First-principles data

Formula; Space group; System; Functional; Remark; Result
Nb₃SBr₇; P3m1, trigonal; -; r²SCAN+rVV10 and r²SCAN; signs depend on the cell's orientation; "piezoelectric constant e15 0.03 C m⁻²; piezoelectric constant e22 0.12 C m⁻²; piezoelectric constant e31 -0.03 C m⁻²; piezoelectric constant e33 0.22 C m⁻²"
Zn2SnSiAs4; I-4; -; DFT (r2SCAN); -; "wavenumber shift per unit pressure of the highest-lying mode 6.9 cm-1/GPa; Grüneisen parameter of the highest-frequency mode 1.26; minimum mode Grüneisen parameter for frequencies at or above 50 cm-1 -1.1; bulk modulus 69 GPa"
ZnTeO3; Pbca; at 300 K; DFT (r2SCAN); -; "third- to second-order force ratio F3/F2 in percent at classical thermal displacements 16; percent 4-phonon contribution to τ⁻¹ of heat-carrying phonons 12; percentage of lattice thermal conductivity from wave-like tunnelling 24"
SrMgFe(PO4)2; P-1; -; hybrid DFT (HSE06); -; "electronic contribution to the dielectric constant 2.80; index of refraction (n) 1.67; birefringence Δn 0.032; reflectivity below the band gap 0.064; electronic polarizability 13.9 Å³ per formula unit"
InSe; I4/mmm, tetragonal; -; HSE06+SOC; -; "intrinsic a-axis conductivity normalised by the relaxation time τ at 300 K 0.20 ×10¹⁸ per Ω m s; intrinsic a-axis conductivity normalised by the relaxation time τ at 600 K 1.9 ×10¹⁸ per Ω m s; intrinsic a-axis conductivity normalised by the relaxation time τ at 900 K 5.1 ×10¹⁸ per Ω m s; σc/τ (undoped, 300 K) 0.39 ×10¹⁸ per Ω m s; σc/τ (undoped, 600 K) 3.6 ×10¹⁸ per Ω m s; σc/τ (undoped, 900 K) 10 ×10¹⁸ per Ω m s"
YScW₂N₆; C2/c, monoclinic; electrons; r²SCAN+SOC; -; "Seebeck coefficient at 300 K and a carrier concentration of 1e+18 cm⁻³ -588 μV K⁻¹; Seebeck coefficient at 300 K and a carrier concentration of 1e+19 cm⁻³ -390 μV K⁻¹; Seebeck coefficient at 300 K and a carrier concentration of 1e+20 cm⁻³ -198 μV K⁻¹; Seebeck coefficient at 300 K and a carrier concentration of 1e+21 cm⁻³ -56 μV K⁻¹"
Hg₂GeSiAs₄; I4̄, tetragonal; at a temperature of 600 K; r²SCAN+rVV10; -; "third- to second-order force ratio F3/F2 in percent at classical thermal displacements 27; percent 4-phonon contribution to τ⁻¹ of heat-carrying phonons 45; percentage of lattice thermal conductivity from wave-like tunnelling 26"
A-type Dy₂O₃; -; -; DFT (r2SCAN); -; "Froehlich coupling parameter of the electron polaron 2.40; polaron binding energy for electrons 163 meV; effective mass of the electron polaron 1.3 m_e; hole polaron coupling constant (Froehlich alpha) 2.83; binding energy E_pol of a hole polaron 194 meV; polaron-renormalised hole mass 2.0 m_e"
CoCl₂·H₂O; Pna2₁, orthorhombic; -; r²SCAN+U+rVV10; -; magnetization M 0.0 Bohr magnetons per atom
NiPdV₂O₈; P3̄m1, trigonal; -; r²SCAN+U; -; "Ni-projected mean phonon frequency 213 cm-1; Pd-projected mean phonon frequency 266 cm-1; V-projected mean phonon frequency 396 cm-1; O-projected mean phonon frequency 446 cm-1"
Ga₂Ge₂O₇; P2₁/c, monoclinic; holes; r²SCAN+SOC; -; "highest power factor normalised by the relaxation time at 300 K 28 ×10¹⁰ W/(m K² s); highest power factor normalised by the relaxation time at 600 K 32 ×10¹⁰ W/(m K² s); highest power factor normalised by the relaxation time at 900 K 31 ×10¹⁰ W/(m K² s)"
FeTi₂O₅; Cmcm, orthorhombic; -; r²SCAN+U; -; "mean on-site force constant Φii of Fe 159 N/m; mean on-site force constant Φii of Ti 351 N/m; mean on-site force constant Φii of O 211 N/m"